{"compound": "Hf3Ag", "space_group": "P4/mmm", "method": "optPBE-vdW", "remark": "without LO-TO splitting", "highest zone-center phonon [cm⁻¹]": 150}
{"compound": "In2Al2P3As", "space_group": "R3m", "system": "+1.5% biaxial strain in the (0001) plane", "method": "GFN1-xTB (tight binding)", "volume [Å³ per atom]": 24}
{"compound": "MgZn4Se2Te3", "space_group": "I-4m2", "method": "SevenNet-0 (machine-learned potential)", "elastic constant C44 [GPa]": 23.29, "Poisson's ratio (Hill average)": 0.332, "longitudinal speed of sound in a polycrystal [km/s]": 3.696, "transverse speed of sound in a polycrystal [km/s]": 1.856, "elastic Debye temperature [K]": 204.5}
{"compound": "HfZr2SiO8", "space_group": "P-42m", "method": "PBEsol", "volume [Å³ per atom]": 10}
{"compound": "K3Cu3P2", "space_group": "R-3m", "method": "DD-PBE0", "calculated band gap [eV]": 2.2}
{"compound": "CdRh2Zn", "space_group": "Fm-3m", "method": "PBEsol+DMFT", "largest lasting moment of a d shell in the paramagnet [μB]": 0.103, "largest instantaneous moment of a d shell [μB]": 1.083, "mass enhancement of the quasiparticles": 1.228}
{"compound": "δ1-molybdenum mononitride", "system": "[1-100], [11-20] shear strain component = +1.5%", "method": "HSE06", "density of states within about 0.2 eV of the Fermi level [states/eV per atom]": 0.440, "mean Fermi velocity [10⁵ m/s]": 7.759, "energy relative to the unstrained cell [meV/atom]": 1.690, "shear stress [GPa]": 3.681}
{"compound": "Al3PAs2", "space_group": "P3m1", "system": "using the Al3PSb2 cell parameters", "method": "r2SCAN", "lowest optical phonon at the zone centre (negative if imaginary) [cm⁻¹]": 50.51}